Simulation summary

crystal, space group, system, method, remark, result, expt.
MgIn2SnN4, Pm, -, PBEsol, -, theoretical density 6.030 g/cm³; mean nearest-neighbour (NN) spacing 2.081 Å; lattice parameter along the a axis 5.603 Å; b 3.469 Å; cell parameter along the c axis 6.073 Å; β (conventional cell) 90.09 degrees, -
YScAlN3(11-20) surface, P3m1, 9.5 Å film, PBE, -, calculated minimum direct band gap 1.277 eV, -
MgCd2ZnO4, P3m1, "Ga on the Cd site (site 1 of 2), 1 in 8", LDA, doubtful: it includes the strain energy of another functional's geometry, energy of substitution -2.11 eV, -
CdZnTe2(110) surface, I-42d, 4.5 Å film, PBEsol, -, electron affinity χ 3.24 eV, -
GeSiO4, P-421m, "N on the O site (next to 2 Ge and 1 Si), 3.12% N", PBEsol, doubtful, maximum local spin moment 0.518 μB, -
MgCdIn4O8, F-43m, -, r²SCAN, -, shear modulus (VRH average) 54.70 GPa; polycrystalline Young's modulus (Hill) 146.0 GPa; maximum zone-centre vibrational frequency of the computational cell 627.2 cm-1; mixing enthalpy with respect to Fd-3m CdIn2O4 and Fd-3m MgIn2O4 9.443 meV atom⁻¹; VRH Poisson's ratio 0.335; longitudinal sound velocity vl (polycrystalline) 5.853 km/s, -
InBiF4, P21, -, mBJ, doubtful, CBM effective mass 0.90 mₑ, -
BiSbSeTe2, R3m, "sheet, 2 layers", PBE+D3(BJ), -, mean nearest-neighbour (NN) spacing 3.012 Å; distance between the outermost atomic planes 17.05 Å; average interlayer distance d 9.884 Å, -
rock-salt ZrC, Fm-3m, "(110) surface, 10.0 Å film", optB86b-vdW, -, average DOS within approximately ±0.2 eV of the Fermi level 0.334 states/eV per atom, -
Ag2CuSn, Pmmn, "(100) surface, 9.4 Å film", PBE, -, surface energy γ 0.62 J/m2, -
Ca4F6BrCl, Pm, -, PBEsol, -, CBM effective mass 0.56 mₑ, -
In2SeS, Pmn21, "(100) surface, 6.1 Å film", HSE06@PBE, -, electron affinity χ 4.64 eV, -
SrCuO2(001) surface, Cmcm, 8.0 Å film, PBE, -, surface energy γ 0.70 J/m2, -
GeSi3C6, Cm, -, GFN1-xTB (tight binding), -, bulk modulus K 185 GPa, -
Sc2PtZn, Fm-3m, -, PET-OMAD-S (machine-learned potential), -, formation enthalpy -0.85 eV/atom, -
Mg2CdC3N6, C2/m, -, PBEsol, -, bulk modulus K 101 GPa, -
dhcp Co(0001) surface, -, 13.9 Å film, PBEsol, -, surface energy γ 2.46 J/m2, Co (Fm-3m): mean surface energy = 1.95 J/m² (solid at melting point)
NiPt, -, "(100) film, about 9 Å thick ({111} on the underlying cubic axes), with Cu for the outermost Pt", r²SCAN, -, net spin moment 0.49 μB per atom, -
TiMoAl4, Amm2, "Ga on the Al site (site 3 of 4), 1 in 24", r2SCAN+rVV10, doubtful: it includes the strain energy of another functional's geometry, energy of substitution 0.09 eV, -
ZrTiP2Cl2, Pm, "sheet, 2 layers", LDA, doubtful, electron affinity χ 5.28 eV, -
Nb2O5, -, "neutral Nb vacancy defect (5-fold site) in a sheet, 28-atom cell", PBE, doubtful, WF 9.11 eV, -
Pb8TeSSe6, P2/m, -, PBE, doubtful, CBM effective mass 0.13 mₑ, -
KSb2, C2/m, "Sr on the K site, 25% Sr", r²SCAN, -, lattice parameter along the a axis 13.01 Å; b 4.265 Å; cell parameter along the c axis 8.352 Å; average distance from the dopant site to its 11 nearest neighbors 3.811 Å; change in average atomic volume -4.636 %, -
graphite (C), P63/mmc, "neutral C vacancy (site 2 of 2), 48-atom cell", rev-vdW-DF2, -, average displacement of first-nearest-neighbor atoms away from the defect site 0.017 Å; max. displacement of host atoms 0.038 Å, -
Sn2BiNbO6, R3, "sheet, 1 layer", rev-vdW-DF2, -, cleaving energy 0.20 J/m2, -
Pb2SnSe3, Immm, "(100) surface, 8.5 Å film", PET-MAD-S 1.6 (machine-learned potential), -, surface energy γ 0.24 J/m2, -
Ba2HfTaO6, P4/mmm, "N on the O site (next to 2 Ta), 16.7% N", PBEsol, -, average DOS within approximately ±0.4 eV of the Fermi level 0.000 states/eV per atom, -
TiWRh2(110) surface, P4/mmm, 7.9 Å film, PBEsol, -, mean nearest-neighbour (NN) spacing 2.557 Å; z_max − z_min of the slab's atomic positions 6.561 Å; shortest nearest-neighbor distance 2.485 Å, -
ZrTi2N3, I4/mmm, "Hf on the Ti site, 1 in 10", r²SCAN, -, energy of substitution 0.00 eV, -
Be3Zn3S4Se2, Cm, -, PBE, -, shortest nearest-neighbor distance 2.091 Å, -
FeB-type TiSi(010) surface, Pnma, 9.1 Å film, PBE, -, density of states at the Fermi level 0.442 states/eV per atom, -
Hf2ZrS3Se3, P3m1, -, LDA, doubtful: it includes the strain energy of another functional's geometry, formation enthalpy -1.51 eV/atom, -